DFT results

LDA gives a (010) surface slab of La6Ag5Al intermetallic (t_film ≈ 8 Å, surface ∥ parent {110}_cubic) an average DOS within approximately ±0.2 eV of the Fermi level of 1.063 states/eV per atom. BEEF-vdW gives NbNi4 [Imma] an average DOS within approximately ±0.2 eV of the Fermi level of 0.513 states/eV per atom. r²SCAN+D3(BJ)-ATM gives the yttrium aluminum chloride Y4AlCl5 [C2/m] an average DOS within approximately ±0.2 eV of the Fermi level of 0.334 states/eV per atom. OFR2 predicts that SrLaIr2Ga2 [P-3m1] has an average DOS within approximately ±0.2 eV of the Fermi level of 0.669 states/eV per atom. PBEsol+SOC gives UAl3 [Pm-3m] (remark: not the ground state) an average DOS within approximately ±0.2 eV of the Fermi level of 1.602 states/eV per atom, a largest local spin magnetic moment μ_spin of 1.473 Bohr magnetons and a maximum on-site orbital magnetic moment (absolute value) of 1.548 Bohr magnetons. GAM predicts that a (010) surface slab of tantalum niobium phosphide Ta2NbP (thickness ≈ 14 Å, indices referred to the ordered cell) has an average DOS within approximately ±0.2 eV of the Fermi level of 0.692 states/eV per atom. PBEsol+SOC predicts that the (110) face of Mg3VRh4 intermetallic [P4/mmm] (4.3 Å thin film) has an average DOS within approximately ±0.2 eV of the Fermi level of 0.838 states/eV per atom and a largest local spin magnetic moment μ_spin of 0.000 Bohr magnetons. r²SCAN gives the (101) surface of Nb4VGa3 [I4/mcm] (8.9 Å film) an average DOS within approximately ±0.2 eV of the Fermi level of 0.881 states/eV per atom.